DFT results

crystal  space group  system  theory  ionisation energy [eV]  measured
Th2S3-type Ti2O3  Pnma  (100) surface, 3.9 Å film  DFT (PBE)  4.5  -
Bi3SbSe2Te4  Cm  (010) surface, 8.6 Å film  DFT (PBE)  4.4  -
SnGeTe2  Cm  (010)-oriented surface, film 6.4 angstroms in thickness  DFT (PBEsol)  4.5  -
2H-Ge  -  (10-10)-oriented surface, 6.9 Å film with H-terminated surfaces  DFT (PBEsol)  4.4  -
InSe  -  two-dimensional structure  DFT (PBE)  6.0  -
Cd3SSeTe  Imm2  (010) surface, 6.6 Å film  PW91  5.4  -
TiSn2S6  C2/m  two-dimensional structure, 1L  DFT (LDA)  6.5  -
Mg2HgZn2Te5  R3m  (11-20)-oriented surface, film 6.8 angstroms in thickness  DFT (PBE)  5.4  -
KAlMo2O8  P-3m1  (10-10) surface, 4.9 Å film  DFT (PBE)  6.3  -
rock-salt PbTe  -  (001)-oriented surface, film 9.7 angstroms in thickness  hybrid DFT (HSE06)  4.7  PbTe (Fm-3m): ionisation energy 5 eV (photoemission threshold)
In2NP  P3m1  (11-20)-oriented surface, film 5.8 angstroms in thickness  DFT (PBE)  5.2  -
In2PAs  P3m1  (11-20)-oriented surface, film 4.2 angstroms in thickness  DFT (PBE)  5.4  -
HfZrSn2S8  Pm  two-dimensional structure, thickness of 2 layers  MS2  6.9  -
AlNbO4  Pbcn  (010)-oriented surface, film 11.3 angstroms in thickness  DFT (r2SCAN)  7.1  -
Si3C2Ge  C2  (100)-oriented surface, film 14.9 angstroms in thickness  HSE06@PBE  5.5  -
WMoTe4  C2/m  two-dimensional structure, thickness of 2 layers  HSE06@PBE  4.8  -